First-principles data

compound, symmetry, case, theory, remark, result
Rb4Pd3Ni3S8, C2, "(001) biaxial strain, ε = +1%", r2SCAN+rVV10, -, mean electron effective mass 1.04 m_e
In3BP4, P-43m, at 1.5 GPa, HSE06@PBE, -, computed smallest direct gap 1.747 eV
In2NP, R3m, "(0001) biaxial strain, ε = -1%", DFT (PBE), -, "energy relative to the unstrained cell 2.149 meV/atom; mean in-plane stress, positive in tension -1.538 GPa"
RuIr, P4/mmm, +0.75% shear strain between [001] and [110], DFT (PBEsol), without LO-TO splitting, highest zone-center phonon frequency 181 cm-1